First-principles data

At the WC level, Mg₄CoPd₂Ag (space group R3̄m, no. 166) (remark: not the ground state) shows a density of states within about 0.2 eV of the Fermi level of 0.504 states/eV per atom, a spin polarisation near the Fermi level of -16.81 % and a largest spin moment on one atom of 0.834 μB. At the r2SCAN meta-GGA level, CrCo₇ (space group P4/mmm, no. 123) ((001) biaxial strain, ε = -3%) shows a density of states within about 0.2 eV of the Fermi level of 0.928 states/eV per atom, a spin polarisation near the Fermi level of 1.12 % and a largest spin moment on one atom of 2.432 μB. At the BEEF-vdW level, Ag₃CuSe₂ (space group R32, no. 155) ((112̄0) biaxial strain, ε = -0.5%) shows a density of states within about 0.2 eV of the Fermi level of 0.066 states/eV per atom, an energy relative to the unstrained cell of 0.281 meV/atom and a mean in-plane stress, positive in tension of -0.371 GPa. According to DFT (PBEsol), Ag₂CuS₂ (space group P2₁/c, no. 14) has a density of states within about 0.2 eV of the Fermi level of 0.389 states/eV per atom, a shear modulus (Hill average) of 12.51 GPa, a Young's modulus (Hill average) of 35.50 GPa, a Poisson's ratio (Hill average) of 0.419, a longitudinal speed of sound in a polycrystal of 3.691 km/s and a transverse speed of sound in a polycrystal of 1.377 km/s. According to DFT (PBEsol), RuNi2Al3 (space group P-3m1) (+0.75% biaxial strain in the (11-20) plane) has a density of states within about 0.2 eV of the Fermi level of 0.514 states/eV per atom, an energy relative to the unstrained cell of 1.446 meV/atom and a mean in-plane stress, positive in tension of 2.447 GPa. At the DFT-LDA level, Ca₂MgPd₄Al₃ (space group P4̄m2, no. 115) shows a density of states within about 0.2 eV of the Fermi level of 0.450 states/eV per atom. At the PBEsol+SOC level, Fe₃CoPt₂ (space group P2/m, no. 10) ((010) biaxial strain, ε = -2.4%) shows a density of states within about 0.2 eV of the Fermi level of 0.595 states/eV per atom, a largest spin moment on one atom of 2.759 μB and a largest orbital moment on one atom, in size of 0.059 μB. According to vdW-DF3-opt1, PtPdSi (space group F4̄3m, no. 216) has a density of states within about 0.2 eV of the Fermi level of 0.470 states/eV per atom and a mean Fermi velocity of 6.319 10⁵ m/s. According to optB88-vdW, Mo₅Ni₂ (space group C2/m, no. 12) has a density of states within about 0.2 eV of the Fermi level of 0.836 states/eV per atom. At the AM05 level, SrPd₂Si₂ (space group P4/nmm, no. 129) (applied [001]–[110] shear of +2.25%) shows a density of states within about 0.2 eV of the Fermi level of 0.455 states/eV per atom. At the vdW-DF3-opt2 level, Au5Zn4Sn (space group P4/mmm) (remark: doubtful) shows a density of states within about 0.2 eV of the Fermi level of 0.283 states/eV per atom. At the HSE06 hybrid DFT level, PtB (space group I4/mmm, no. 139) (applied [110]–[001] shear of +3.6%) shows a density of states within about 0.2 eV of the Fermi level of 0.073 states/eV per atom. At the r2SCAN+D3(BJ) level, VSnSe₃Te (space group Pm, no. 6) shows a density of states within about 0.2 eV of the Fermi level of 0.485 states/eV per atom, a spin polarisation near the Fermi level of 58.39 % and a largest spin moment on one atom of 1.604 μB. At the WC level, PtPd2Te3Se3 (space group P3m1) shows a density of states within about 0.2 eV of the Fermi level of 0.416 states/eV per atom. According to DFT (PBEsol), LaScPtCoZn₄ (space group Amm2, no. 38) has a density of states within about 0.2 eV of the Fermi level of 0.607 states/eV per atom. According to LAK, A15 V₃Sb (space group Pm3̄n, no. 223) (remark: doubtful: the average over energy may be far from the value at the Fermi level itself, and can even change the other way) has a density of states within about 0.2 eV of the Fermi level of 0.429 states/eV per atom. According to OFR2, WIr₇ (space group Fm3̄m, no. 225) has a density of states within about 0.2 eV of the Fermi level of 0.650 states/eV per atom. According to r2SCAN meta-GGA, Ba₃Ge₂Si₂ (space group Immm, no. 71) (under biaxial strain of +2.25% in the (001) plane, other dimensions fixed) has a density of states within about 0.2 eV of the Fermi level of 0.523 states/eV per atom and a mean in-plane stress, positive in tension of 2.107 GPa. At the HSE06 hybrid DFT level, SrFe₂Se₆ (space group P3̄1m, no. 162) (remark: doubtful: the cell's symmetry or starting geometry may have kept it from a lower structure) shows a density of states within about 0.2 eV of the Fermi level of 0.204 states/eV per atom, a spin polarisation near the Fermi level of -32.50 % and a largest spin moment on one atom of 2.642 μB. According to DFT-LDA, Bi2RuTiO6 (space group C2/m) has a density of states within about 0.2 eV of the Fermi level of 0.372 states/eV per atom. According to BEEF-vdW, bcc Hf has a density of states within about 0.2 eV of the Fermi level of 1.933 states/eV per atom and a mean Fermi velocity of 3.847 10⁵ m/s. According to HSEsol, Ni₃Sb₂ (space group Ibam, no. 72) has a density of states within about 0.2 eV of the Fermi level of 0.362 states/eV per atom. At the SG4 level, Ca₃Au₂AgTl₃ (space group P6̄2m, no. 189) (remark: doubtful) shows a density of states within about 0.2 eV of the Fermi level of 0.538 states/eV per atom. At the r2SCAN meta-GGA level, B2 MnPd (space group Pm3̄m, no. 221) (remark: not the ground state) shows a density of states within about 0.2 eV of the Fermi level of 0.508 states/eV per atom, a spin polarisation near the Fermi level of -46.30 %, a largest spin moment on one atom of 4.238 μB and an orbital moment of the most magnetic element of 0.000 μB. In the lab, MnPd (P4/mmm) shows an ordered moment of 4.4 μB (for Mn, neutron diffraction).